Calculated properties

Within vdW-DF-C09, the (101) facet of Y₃CBi (P4/mbm) (d_slab = 7.9 Å) is found to have a near-Fermi-level density of states (DOS, window half-width ≈ 0.2 eV) of 0.796 states/eV per atom.
V_W[0] in Nb₃W (R-3m) (Nb-rich limit, 32-atom supercell) was studied in DFT (PBEsol), where its defect formation enthalpy ΔH_f equals 3.44 eV.
Cd_Ag in Ag₂NiGaF₈ (Cmmm) (1 of 4 replaced) was studied in r2SCAN meta-GGA, where its near-Fermi-level density of states (DOS, window half-width ≈ 0.4 eV) equals 0.340 states/eV per atom, its near-E_F spin polarization equals 27.74 %, its total spin magnetic moment of the cell equals 3 Bohr magnetons and its maximum site-projected spin moment equals 1.731 Bohr magnetons.
The (11-20) surface of LiCaGaF6 (P312) (7.6 Å film) was studied in HSE06 hybrid DFT, where its EA equals 2.49 eV.